DFT results

hydrogen-covered germanium (111) surface, reaction BH3(g) + H* → BH2* + H2(g) (exchange with a surface group; the two bonds swap partners) at a surface Ge atom, 1.25 nm² cell
functional: r²SCAN+rVV10
zero-point vibrational energy (ZPVE) correction to the reaction energy between separated reactants and separated products: -0.09 eV

hydroxylated low-cristobalite SiO2(101) with 4.9 non-geminal silanols per nm², etch step (*CH2)2(*O)SiF + H(g) → (*CH2)(*O)SiF• + *CH3 (H• breaking the Si-C back bond, from the C side; CH2 in place of two of the site's O neighbours), 1.63 nm² cell
functional: r²SCAN+rVV10
remark: the product probably lies well above its usual form
ZPE(product) − ZPE(separated reactants): 0.25 eV

Ru(0001) with 4.0 F per nm² on its terrace, etch step *RuF4 + *F → RuF5(g) (the Ru is an adatom, and takes F from the terrace), 1.01 nm² cell
functional: r²SCAN+rVV10
remark: the initial surface has a lower form; the open-shell product is less sure
zero-point vibrational energy correction to the reaction energy, final state the separated products: 0.01 eV

hydroxyl-terminated α-Al2O3(0001), 15.3 bridging OH per nm², reaction O-H* + Zr(NEtMe)4 → O-Zr(NEtMe)3* + HNEtMe (first ligand exchange), 1.37 nm² cell
functional: r²SCAN+rVV10
remark: other bonds change too
zero-point vibrational energy (ZPVE) correction to the reaction energy between separated reactants and separated products: 0.00 eV